DFT results

| formula | symmetry | case | functional | energy relative to the unstrained cell [meV/atom] | mean in-plane stress, positive in tension [GPa] |
|---|---|---|---|---|---|
| InGa5SbAs5 | P3m1, #156 | +2% isotropic strain within the (0001) plane | GGA-PBEsol | 7.577 | 2.481 |